| Crystal | Space group | Case | Theory | Remark | Result |
|---|---|---|---|---|---|
| MgCN2 | I-42d | - | DFT (PBEsol) | - | atomic volume 13.9 Å³ per atom |
| Ti5Co | P4/mmm | - | r2SCAN+rVV10 | - | atomic volume 15.8 Å³ per atom |
| KRbLaAsSe4 | P2/m | - | r2SCAN meta-GGA | without LO-TO splitting | highest Γ-point phonon frequency 190 1/cm |
| Pt5Au | P2/m | - | HSE06 hybrid DFT | - | atomic volume 15.5 Å³ per atom |
| NiGaGe | P4/nmm | - | MACE-MPA-0 (machine-learned potential) | - | heat of formation -0.23 eV per atom |
| SrPb2SnO | P4/mmm | - | DFT-LDA | doubtful | DOS within ~0.2 eV of EF 0.195 states/eV per atom |
| Ba2SrIn2As3P | Cm | - | SOGGA | - | heat of formation -0.81 eV per atom |
| CsPbO6I | P312 | at 20 GPa | SCAN+rVV10 | - | atomic volume 14.0 Å³ per atom |